Task: estimate the LDA+SOC result for orthorhombic Sr4SeTe2S (Cmmm, #65) (remark: doubtful).
Answer: electron effective mass 0.32 m_e

Task: estimate the r2SCAN result for monoclinic Mg3CaSe4 (Cm, #8) (external pressure of 3 GPa).
Answer: calculated minimum direct band gap 2.553 eV

Task: estimate the PBEsol result for monoclinic HgCd2MgSeTe3 (Cm, #8) (remark: without LO-TO splitting).
Answer: highest optical phonon frequency at Γ 267 cm-1

Task: estimate the HSE06 result for rhombohedral ordered PbSe0.8Te0.2 (R-3m, #166) (remark: doubtful).
Answer: electron effective mass 0.14 m_e